Calculated properties

We ran DFT-PBEsol on V<sub>Co</sub><sup>×</sup> (next to 7 Si) in rhombohedral Ru<sub>3</sub>Co<sub>5</sub>Si<sub>8</sub> [R3, #146] (32-atom cell) and found that its DOS within ~0.4 eV of E<sub>F</sub> is 0.536 states/eV per atom, its degree of spin polarisation around E<sub>F</sub> is -5.02 %, its total magnetization of the cell is 1.289 μ_B and its highest spin moment of any atom is 0.318 μ_B. We ran rVV10 on monoclinic Zr<sub>2</sub>TaSe<sub>2</sub>S<sub>3</sub>Te [Cm, #8] and found that its bulk modulus B is 35 GPa. We ran DFT-r2SCAN on tetragonal LaPdGe<sub>2</sub>Si [I4mm, #107] and found that its cell length a is 4.480 angstrom, its lattice constant c is 9.752 angstrom, its volumetric mass density is 7.105 g/cm³, its average nearest-neighbor distance is 2.609 angstrom and its minimum atomic pair distance r<sub>min</sub> is 2.383 angstrom. When As<sub>P</sub> in hexagonal MgNiP [P6<sub>3</sub>/mmc, #194] (1 in 8) is calculated with DFT-PBEsol, the DOS within ~0.4 eV of E<sub>F</sub> is 0.478 states/eV per atom. When a (110) film of Nb4W3Mo4 (about 9 Å thick (on the ordered crystal's own axes), with Co for the outermost W) is calculated with DFT-r2SCAN, the DOS within ~0.2 eV of E<sub>F</sub> is 0.792 states/eV per atom, the degree of spin polarisation around E<sub>F</sub> is -8.17 % and the highest spin moment of any atom is 1.603 μ_B. When Sb<sub>In</sub><sup>×</sup> in tetragonal In<sub>2</sub>GaAl<sub>3</sub>Sb<sub>6</sub> [P-4m2, #115] (24-atom cell, from the pure elements) is calculated with DFT-r2SCAN, the formation energy is 1.87 eV. When Si<sub>C</sub> (site 1 of 2) in triclinic Ti<sub>2</sub>CN [P-1, #2] (1 in 6) is calculated with DFT-r2SCAN, the energy of substitution is 4.49 eV. When a (110) thin film of MgPd<sub>2</sub>Cu (about 11 Å thick, with Mn for the outermost Cu) is calculated with DFT-HSE06, the net magnetization is 0.48 μ_B/atom. We ran DFT-PBEsol on Sc2GeTe4 [I-4m2] and found that its bulk modulus B is 52 GPa. When Ni<sub>Pd</sub> in tetragonal TiPd<sub>2</sub> [I4/mmm, #139] (1 in 18) is calculated with optPBE-vdW, the energy of substitution is 0.39 eV. When orthorhombic ordered MnSi<sub>1.5</sub>Ge<sub>0.5</sub> [Amm2, #38] is calculated with DFT-PBEsol, the net magnetization is 0.31 μ_B/atom. We ran rVV10 on the triclinic Sr<sub>2</sub>GeAsSb(010) surface [P-1, #2] (14.0 Å film) and found that its DOS within ~0.2 eV of E<sub>F</sub> is 0.124 states/eV per atom. We ran DFT-PBEsol on V<sub>Ga</sub><sup>×</sup> (next to 3 As and 1 P) in monoclinic Ga<sub>3</sub>Al<sub>3</sub>PAs<sub>5</sub> [Pm, #6] (24-atom cell) (remark: doubtful) and found that its total magnetization of the cell is 0.137 μ_B and its highest spin moment of any atom is 0.032 μ_B. We ran HISS on the monoclinic LiBeN(001) surface [P2<sub>1</sub>/c, #14] (7.1 Å film) and found that its theoretical minimum direct band gap is 3.179 eV. When the tetragonal Fe<sub>3</sub>Al<sub>4</sub>(100) surface [I4/mmm, #139] (5.9 Å film) is calculated with DFT-HSE06 (remark: doubtful: the cells may be in different spin or electronic states, so their differences needn't come from the stated change), the DOS within ~0.2 eV of E<sub>F</sub> is 0.280 states/eV per atom, the degree of spin polarisation around E<sub>F</sub> is -33.94 % and the highest spin moment of any atom is 3.005 μ_B. When Pb<sub>Ir</sub> in orthorhombic Ir<sub>2</sub>S<sub>3</sub> [Pbcn, #60] (1 in 16) is calculated with DFT-HSE06, the energy of substitution is 3.21 eV. We ran DFT-HSE06 on cubic Y<sub>2</sub>Sc<sub>6</sub>O [Fm-3m, #225] and found that its DOS within ~0.4 eV of E<sub>F</sub> is 1.202 states/eV per atom. When P substituting for S (site 2 of 6) in Hf5S6Te4 [P3m1] (1 in 18) is calculated with OFR2 (remark: doubtful: the average over energy may be far from the value at the Fermi level itself, and can even change the other way), the DOS within ~0.4 eV of E<sub>F</sub> is 0.238 states/eV per atom. We ran DFT-r2SCAN on monoclinic BaMg<sub>2</sub>MnSe<sub>4</sub> [P2<sub>1</sub>/m, #11] and found that its highest spin moment of any atom is 4.222 μ_B. When monoclinic BiBO<sub>3</sub> [P2<sub>1</sub>/c, #14] is calculated with TM, the theoretical largest gap near E<sub>F</sub> is 3.228 eV and the theoretical energy gap between occupied and unoccupied states is 3.228 eV. We ran DFT-HSE06 on a neutral Mg-on-Li antisite in FrLiMgTe2 [I-4m2] (25-atom cell, from the pure elements) (remark: doubtful: it includes the strain energy of another functional's geometry) and found that its formation energy is 2.04 eV. We ran DFT-r2SCAN on the tetragonal CaRuCoSi<sub>2</sub>(100) surface [I-4m2, #119] (10.0 Å film) and found that its DOS within ~0.2 eV of E<sub>F</sub> is 0.572 states/eV per atom. We ran rVV10 on a nanosheet of monoclinic ZrSn<sub>4</sub>S<sub>10</sub> [C2/m, #12] (1 layer) and found that its conduction-band effective mass is 0.90 mₑ. We ran DFT-HSE06 on trigonal Sc<sub>3</sub>GeS<sub>2</sub> [P-3m1, #164] and found that its formation enthalpy is -1.67 eV/atom.